Computed values

Compound  System  Theory  Count of tail torsion angles in the gauche state [per cell]  Average number of bonds to the surface [per molecule]  Average distance from the adsorbate's O to the surface Pt atoms it is bonded to [Å]
adsorbate-free Pt(111) surface  ordered monolayer of the carboxylic acid C12H22O2 (R-COOH → RCOO* + ½ H2, R = undec-10-enyl), 4.28 molecules/nm², 2 per cell  rev-vdW-DF2  0  2  2.12